Task: estimate the r²SCAN shifted to the HSE06 gap result for K3Tl3PtO8 (space group R-3m, #166).
Answer: calculated absorption threshold measured from the band-gap energy 0.59 eV, absorption threshold for vertical transitions at α = 10 μm⁻¹ 3.29 eV, 589 nm absorption coefficient due to k-conserving transitions 0.00 per μm and ideal solar cell efficiency for a 0.5 μm thick absorber with direct absorption only 7.0 %

Q: What does r2SCAN give for K2Ca4Si8O21 (space group P-1, #2)?
A: The mean K Bader volume is 20.0 Å3, the mean Ca Bader volume is 12.5 Å3, the mean Si Bader volume is 2.8 Å3 and the mean O Bader volume is 17.5 Å3.

Q: What does r2SCAN give for Hf4Ni2AsP (space group Pm, #6)?
A: The L* is 71, the a* (CIELAB colour) is 3, the CIELAB b* is 3 and the C*ab is 4.

Q: What does r2SCAN give for olivine-type LiScSiO4?
A: The VB1–VB2 splitting is 0.00 eV.